Computed values

Q: What does r²SCAN+rVV10 give for a slab model of the antipolar orthorhombic Pbca HfO2 (100) surface (free-standing, 6 cation layers) (indexed on a 10.0 × 5.2 × 5.0 Å cell, at -3% biaxial strain, bare) (remark: not checked against measurements; it may have no barrier to the lower form; only metastable)?
A: The spacing between cation layers 1 and 2 (counted from the face with the higher vacuum level) is 2.679 Å, the spacing between cation layers 2 and 3 (counted from the face with the higher vacuum level) is 2.759 Å, the spacing between cation layers 3 and 4 (counted from the face with the higher vacuum level) is 2.379 Å, the spacing between cation layers 4 and 5 (counted from the face with the higher vacuum level) is 2.734 Å and the spacing between cation layers 5 and 6 (counted from the face with the higher vacuum level) is 2.632 Å.

Task: estimate the ωB97X-D3(BJ) result for the gas-phase abstraction by NH2 from Sc(N(CH3)2)3, giving Sc(CH3NCH2)(N(CH3)2)2 + NH3.
Answer: Hirshfeld charge on the Sc in the first product 0.60 e, N-H distance (new bond in the second product) 1.01 Å, N-H Mayer bond order (new bond in the second product) 1.00 and Hirshfeld charge on the N in the second product -0.33 e

Task: estimate the rev-vdW-DF2 result for the reaction SiH3N(CH3)2* → SiH2N(CH3)2* + H* on Si-terminated TaSi2(10-12) precovered with 7.9 CH3O per nm² (1.53 nm² cell) (remark: this method missed its lab check on clean surfaces' barriers; the surface itself rearranges; the layer rearranges into a lower form than its reference; an adsorbed state may be short-lived; it may split as it lands; the layer has a lower arrangement that the search missed; counts from the reactant's rearranged layer; the top may be too high, as its layer is in a higher form than the reactant's; the search may have missed a lower arrangement of the layer; may include a further rebuilding of the surface).
Answer: activation barrier from the adsorbed reactant 1.09 eV

Q: What does PBEsol give for the Si atom adsorbed on the Si-terminated C49-TiSi2(110) surface (top atoms shifted to the lowest form found in the cut's own cell) (remark: the same calculation in r2SCAN missed its lab check on pure metals' adatoms; its lowest form is Si vacancy plus 2 × Si adatom; a lower path may exist; may depend on the cell's size; may include the magnetism of the slab's underside; this form of the face wouldn't be stable in equilibrium)?
A: The migration barrier (along [001]) is 0.97 eV, the migration barrier counted from the lowest metastable state on its path (along [001]) is 0.12 eV, the saddle-point energy relative to the unreconstructed defect (along [001]) is 0.83 eV, the migration barrier (across [001]) is 1.27 eV, the migration barrier counted from the lowest metastable state on its path (across [001]) is 1.23 eV and the saddle-point energy relative to the unreconstructed defect (across [001]) is 1.13 eV.

Q: What does LDA + Kubo-Greenwood on PBEsol geometries give for a-Ru65W35 (melt-quenched, atoms at rest) (remark: the same calculation in r2SCAN missed its lab check on glasses; a learned potential made the glass)?
A: The residual resistivity is 111 μΩ cm.

Q: What does HSE06 on r²SCAN geometries give for an In atom (bonded to 5 O; 3.66 Å from the defect) at interstitial H (charge -1; as H on metal; nearest metals Zn at 1.6 Å, Zn at 1.7 Å, Ga at 2.5 Å, Zn at 2.5 Å and Ga at 3.0 Å) in a-In–Ga–Zn–O with cation ratio In:Ga:Zn = 2:1:3 (remark: such values missed their lab check, which had only other elements; a learned potential made the glass; usually not the lowest form at this charge)?
A: The quadrupole coupling C_Q of ¹¹⁵In is 216 MHz.

Task: estimate the HSE06 ΔSCF on r²SCAN+rVV10 geometries result for a Co atom (in C2CoNO3; bonded to N and 2 C, and to N of the surface) of the adsorbed product of the step Co(CO)3(NO) → Co(CO)2(NO)* + CO on (0001)-oriented β-Si3N4 with surface concentrations of 6.0 × 10¹⁴ NH2/cm² and 6.0 × 10¹⁴ NH/cm² (coverage 0.67 per nm²) (remark: its lab check passed, but had no case like this; its calibration, in a metal, may not carry over; the product may have lower forms; less sure, as electrons probably drifted into a level that the hole pulls down; less sure for a transition metal in a compound).
Answer: core-level Co 2p3/2 binding energy (from the vacuum level of the adsorbate-free surface, calibrated to one measured line) 784.57 eV

Q: What does r2SCAN give for BP (F-43m) with S replacing 1.56% of the P atoms (6.7×10²⁰ cm⁻³) (periodic array of neutral dopants, at the undoped r2SCAN lattice, no spin-orbit coupling) (remark: not checked against measurements)?
A: The Fermi level above the conduction band edge is 0.187 eV.

Q: What does ωB97M-V/SMD//B3LYP-D4 give for the wet-etch step in which aqueous HF2⁻ breaks the Si-H bond in silicon native oxide (modeled as the cluster Si(OSiH3)(SiH3)2-H) (3 further explicit waters, etchant at 1 mol/L, associative path) (remark: this method missed its lab check)?
A: The gas-phase electronic part of the Gibbs energy barrier at 25 °C is -44.8 kJ/mol, the continuum solvation part of the Gibbs energy barrier at 25 °C is 48.2 kJ/mol, the zero-point part of the Gibbs energy barrier at 25 °C is 3.6 kJ/mol, the thermal enthalpy part of the Gibbs energy barrier at 25 °C is 0.2 kJ/mol and the entropic (-TΔS) part of the Gibbs energy barrier at 25 °C is 56.4 kJ/mol.

Task: estimate the HSE06-D3(BJ)//r²SCAN+rVV10 result for the reaction Ga-O-H* + LaCp3 → Ga-O-La(C5H5)2* + CpH (next cycle's ligand exchange; following O-H* + GaMe3 → O-GaMe2* + CH4 and then O-GaMe2* + H2O → O-GaMe(OH)* + CH4 and then O-GaMe(OH)* + H2O → O-Ga(OH)2* + CH4; the grafted Ga is bonded to one O and one OH of the surface) on SiO2(101) (α-cristobalite, 4.9 single silanols/nm²) (1.63 nm² cell) (remark: the reference surface relaxed to a lower form; the starting fragment isn't quite the equation's).
Answer: lowest unoccupied level of the slab (after the step, with any gaseous product gone, relative to vacuum) -1.66 eV

Q: What does r2SCAN give for carbon at the aluminum position in AlN (net spin 1 μB at charge -2 and 0 μB at charge -3, in a metastable form at charge -2) (remark: one charge is never the lowest (negative U); such values missed their lab check)?
A: The relaxation energy (charge -2, from the geometry of charge -3) is 0.92 eV, the Huang Rhys factor (charge -2, from the geometry of charge -3) is 15, the effective phonon energy (charge -2, along the -2/-3 configuration coordinate) is 55 meV, the relaxation energy (charge -3, from the geometry of charge -2) is 1.00 eV, the Huang Rhys factor (charge -3, from the geometry of charge -2) is 15 and the effective phonon energy (charge -3, along the -2/-3 configuration coordinate) is 62 meV.

Task: estimate the LAK on r²SCAN geometries result for an O atom (bonded to 2 In and 1 Zn; 2.46 Å from the defect) at interstitial H (charge -1; as H on metal; nearest metals In at 1.8 Å, In at 1.9 Å, In at 2.7 Å, In at 3.0 Å and Zn at 3.2 Å) in amorphous In-Ga-Zn oxide (In:Ga:Zn = 3:2:1) (remark: such values missed their lab check; a learned potential made the glass; usually not the lowest form at this charge).
Answer: quadrupole coupling C_Q of ¹⁷O 2.45 MHz

Q: What does HSE06 give for a regular In-O bond near the interface of Al2O3 on cation-terminated In0.5Ga0.5As(001) (0.5 Å into the amorphous Al2O3 from interface 1, the upper cation-terminated (001) face of In0.5Ga0.5As against Al2O3, total charge 0, reaction: In-O + H2O → In-OH + H-O) (remark: one path at one site in one model; not checked against measurements)?
A: The forward barrier is 0.47 eV.

Task: estimate the HSE06 + transition-state theory with r²SCAN prefactors result for interstitial H in amorphous In-Ga-Zn oxide (In:Ga:Zn = 4:1:1) (remark: a learned potential made the glass; the activation energy is too high, to judge by measurements).
Answer: standard deviation over samples of the activation energy of the defect's diffusivity (charge +1, 100 to 400 °C) 0.25 eV

Task: estimate the optB86b-vdW on r²SCAN geometries result for cobalt at the aluminum position in Al3Nb (space group I4/mmm) (the lowest of the inequivalent sites, rich limits set by the pure elements or spontaneous vacancies, ignoring other compounds) (remark: not checked against measurements).
Answer: solution energy (Nb-rich, Co from bulk Co) 0.57 eV and solution energy (Al-rich, Co from bulk Co) 1.13 eV

Task: estimate the DD-PBE0 on HSE06 geometries result for tungsten at an interstitial site in α-Al2O3 (charge +2, spin 1, about S6 symmetry, nucleus: Al with 6 O at 1.81 to 2.00 Å, 2.89 Å from the atom with the most spin, mean of 6 alike).
Answer: quadrupole coupling eQVzz/h of ²⁷Al -2.83 MHz and net spin on the atom (in its Voronoi cell) 0.005 electrons